{"compound": "mangangordonite (MnAl2(PO4)2(OH)2·8H2O)", "method": "r²SCAN+U", "net magnetic moment μ [Bohr magnetons per atom]": 0.1}